## rutile SnO2 [P42/mnm], N_O-N_O, q = -1, S = 1/2, approximate Cs symmetry
HSE06 results
total nitrogen spin population: 0.96 electrons
total oxygen spin population: 0.05 electrons
total tin spin population: -0.02 electrons

## 4H-SiC [P63mc], Mo on Si's site, 4H polytype, charge -1, spin 3/2, on the quasi-cubic site of Si, about Cs symmetry, nucleus: Si with 4 C at 1.85 to 1.89 Å, 3.11 Å from the atom with the most spin, mean of 2 alike
HSE06 results
remark: the isotropic part lacks core polarization
²⁹Si principal hyperfine coupling constant (smallest in magnitude): -25.3 MHz
intermediate-magnitude principal value of the ²⁹Si hyperfine tensor: -25.6 MHz
largest-magnitude principal component of A(²⁹Si): -28.6 MHz

## rhombohedral LaAlO3, V_O-Ca_La, most favourable atomic arrangement for each defect charge
HSE06 results
remark: rough, as the host's stress is far from linear; it may have changed its form; not checked against measurements
formation energy at -2% (001) biaxial strain relative to the unstrained crystal, charge state +1, Fermi level at the valence band maximum: -133 meV

## shorted metal-ferroelectric-metal structure of Pca2_1 HfO2(111) with Ru(0001) as top and bottom electrodes, 6 cation planes thick, hcp Ru strained to fit the film, abrupt single-domain model, polarization counted from cubic fluorite, with 1/2 O removed for each outermost cation at its top interface, polarized toward the top interface
TASK on r2SCAN+rVV10 geometries results
remark: the same calculation in HSE06 missed its lab check
conduction-band offset from the electrode Fermi level (P away from the interface): 2.50 eV
conduction-band offset from the electrode Fermi level (P toward the interface): 2.31 eV
Φ_p (P pointing away from the interface): 3.30 eV
p-type SBH (polarization into the interface): 3.49 eV

## cubic Sc2O3 [Ia-3], diffusion of interstitial Pt, path: the lowest for long-range travel, charge +2
r²SCAN results
remark: a rival form or path lies close; not checked against measurements
volume of migration, defined as +∂E_m/∂p: 5.9 Å^3
minimum ∂E_m/∂ε_biax over orientations, (001) plane, tensile strain positive: -153 meV/%
rate of change of the diffusion barrier with equibiaxial tensile strain in the (001) plane, highest value over orientations: -30 meV/%
lowest (signed) strain coefficient of the migration energy among orientations, under uniaxial tension along [110]: -114 meV/%
maximum strain derivative of the migration barrier over orientations, uniaxial stress along [110] (tensile strain positive): 84 meV/%

## Cu(iPr-amd) + O → Cu(CH3CH(CH3)NC(CH3)NC(CH3)CH3) + OH in the gas phase, iPr-amd: N,N'-diisopropylacetamidinate
transition-state theory with Eckart tunneling on ωB97M-V//ωB97X-D3(BJ) results
remark: not checked against measurements; in ωB97M-V at 300 °C it's limited by collisions, so only an upper bound; overstated, as the saddle lies below the reactants; the pair may be trapped as a complex
log10 rate constant (cm3 molecule-1 s-1, 100 °C, high-P limit): -9.2
log10 rate constant (cm3 molecule-1 s-1, 200 °C, high-P limit): -9.2
log10 rate constant (cm3 molecule-1 s-1, 300 °C, high-P limit): -9.1
log10 rate constant (cm3 molecule-1 s-1, 400 °C, high-P limit): -9.1

## Langmuir–Hinshelwood reaction of Ta(CH3)3(NH)Cl2* with H* yielding Ta(CH3)2(NH)Cl2* and CH4* on N-terminated epsilon-TaN(10-11)
r2SCAN+rVV10//rev-vdW-DF2 results
remark: the same calculation in rev-vdW-DF2 missed its lab check; the path may rise further; a lower path, on which other bonds change too, may exist; only an estimate, as no saddle converged
activation energy E_a (reference: reactants adsorbed separately): 1.90 eV

## H-terminated Si(111) with 7.8 H per nm² replaced by F, one impact of a neutral 25 eV Ar atom, straight down the normal, aimed 1.72 Å off the F atom sitting 1.6 Å above the top and 1.72 Å off the Si atom at the top, slab at 0 K, depth measured downward from the host's highest atom, negative above
r2SCAN molecular dynamics results
remark: one trajectory, not a mean
projectile kinetic energy at 1.2 fs: 25.02 eV
projectile kinetic energy at 7.1 fs: 24.93 eV
projectile kinetic energy at 13 fs: 24.24 eV
projectile kinetic energy at 19.1 fs: 22.25 eV
projectile kinetic energy at 25.5 fs: 20.02 eV
projectile kinetic energy at 32.4 fs: 15.55 eV

## surface reaction CH3OH* → CH3* + OH* on Mo(321) precovered with 1.2 PhEt/nm², 1.67 nm² cell, PhEt: ethylbenzene
harmonic transition-state theory on rev-vdW-DF2 results
remark: this method missed its lab check on clean surfaces' barriers; any barrier to entering the layer is left out
log10 of the reactive uptake coefficient at 300 °C, excluding site blocking by the layer: -1.7

## aq. HO2⁻ oxidation of Ga(OH)2(H2O)-AsH2 (Ga-As bond, cluster model for GaAs), explicit solvation by 3 extra H2O, etchant conc. 1 M, nonconcerted oxidation, alternate mechanism to the lowest found
LC-ωPBE-D3(BJ)/SMD//B3LYP-D4 results
remark: this method missed its lab check; the metal has fewer neighbors than in many solids, so may react far more easily than its film; the metal may hold too few waters; ωB97M-V's barriers on metals are below measured ones
activation free energy at 25 °C (largest rise from the reactants or any earlier minimum): 133.6 kJ mol⁻¹

## bare SrO-terminated tetragonal SrTiO3(001) after adsorption of 0.8 HF per nm², surface unit cell of 1.21 nm²
rev-vdW-DF2//r2SCAN+rVV10 results
vacuum level offset between the modified and unmodified surfaces (modified minus unmodified), referenced to the bulk-like region of the slab: 0.51 eV

## uncovered (0001) face of cobalt, N atom (in C6H18N3Ti; bonded to 2 C and Ti, and to Co of the surface) of the adsorbed product of the step Ti(NMe2)4 → Ti(NMe2)3* + NMe2*, 1.19 nm⁻² coverage
r2SCAN ΔSCF on r2SCAN+rVV10 geometries results
remark: not checked against measurements; the product may have lower forms
N 1s binding energy shift with respect to N bound to 2 C and one Ti in gas-phase TDMAT (work function of the adsorbate-free surface added): 0.45 eV
initial-state part of the N 1s shift (relative to N bonded to 2 C and Ti in gaseous Ti(NMe2)4, after adding the adsorbate-free surface's work function): 2.58 eV
final-state (screening) part of the N 1s shift (relative to N bonded to 2 C and Ti in gaseous Ti(NMe2)4, after adding the adsorbate-free surface's work function): -2.13 eV

## Al(CH3)3 adsorbed on Al-terminated Al3Ti(110) precovered with 10.0 Cl per nm², 1.4 nm² cell
r2SCAN+rVV10//rev-vdW-DF2 results
remark: the same calculation in rev-vdW-DF2 missed its lab check on clean surfaces; the surface itself rearranges; the layer has a lower arrangement that the search missed; may include a further rebuilding of the surface
chemisorption or physisorption energy (negative if bound): -0.58 eV

## pristine TiC(100), ordered monolayer of the amine C4H11N (R-NH2 → RNH2*, R = butyl), 3.57 molecules per square nanometre, with 1 in the computational cell
rev-vdW-DF2 results
remark: this kind of calculation missed its lab check
monolayer thickness (top atom of the uncoated surface to top atom of the molecules, excluding H): 4.8 Å

## aqueous species VO(NH2OH)(H2O)4²⁺, distorted octahedral, doublet, ligand bound by 1 O on N, protonated at amine N; ligand, in any protonation state: hydroxylamine
ωB97M-V/SMD//B3LYP-D4 with no outer waters results
q_IAO(V): 1.43 e
NH2OH ligand charge (IAO): 0.35 e
average net charge per water ligand from IAO population analysis: 0.18 e
IAO-derived charge on the oxo (=O) ligand: -0.49 e
q_IAO(most positive H): 0.454 e
electron spin population at the vanadium centre: 1.14

## AlN(10-10), with one NH2 on each top Al and one H on each top N, band of the antisymmetric N-H stretch of hydrogen-bonded NH2 bonded to Al (2 modes per cell) at the reacting site after the step N-H* + N-Hf(NH2)3* → (N)2Hf(NH2)2* + NH3 (earlier: HfCl4 binds at N-H and loses Cl as HCl, then NH3 replaces the grafted group's Cl with NH2, releasing HCl (three times)), 0.9 nm² cell
PBEsol results
remark: not checked against measurements; the product may have lower forms; rough, from few k-points
infrared intensity per cell, sum of the two in-plane polarizations: 94 km/mol